Computed values

compound & symmetry & case & method & remark & result \\
\hline
bare Pd(111) surface & - & C atom (in C2H5Zn; bonded to 2 H, C and Zn) of the adsorbed product of the step ZnEt2 → ZnEt* + Et*, surface concentration Γ = 0.95 nm⁻² & r2SCAN ΔSCF on r2SCAN+rVV10 geometries & its lab check passed, but had no case like this; the product may have lower forms & core-level C 1s binding energy (from the Fermi level, calibrated to one measured line) 282.86 eV \\
amorphous InGaZnO4 (cooled at 3 K/ps) & - & O atom (bonded to 1 In, 1 Ga and 1 Zn at 1.85 to 2.10 Å), defect-free, quenched sample 6 & r2SCAN meta-GGA & such values missed their lab check; a learned potential made the glass & quadrupole coupling C_Q of ¹⁷O 5.12 MHz; field-gradient asymmetry η 0.33 \\
zinc-blende CdTe & F-43m & Ge on Cd's site, charge 0 & r2SCAN meta-GGA & such values missed their lab check, which had only other elements & initial-state Te 3d binding-energy shift from the perfect crystal (mean over 4 atoms 2.9 Å from the defect's centre) 0.01 eV; initial-state Cd 3d binding-energy shift from the perfect crystal (mean over 3 atoms 4.6 Å from the defect's centre) 0.01 eV; initial-state Cd 3d binding-energy shift from the perfect crystal (mean over 8 atoms 4.7 Å from the defect's centre) 0.01 eV; initial-state Te 3d binding-energy shift from the perfect crystal (mean over 3 atoms 5.4 Å from the defect's centre) 0.01 eV; initial-state Te 3d binding-energy shift from the perfect crystal (one atom 5.5 Å from the defect's centre) 0.01 eV \\
gas-phase dissociative electron attachment e⁻ + WCl4(OiPr)2 → WCl4(OiPr)⁻ + OiPr & - & - & B2GP-PLYP-D3(BJ)//ωB97X-D3(BJ) & not checked against measurements & thermochemical threshold energy at 0 K 0.71 eV \\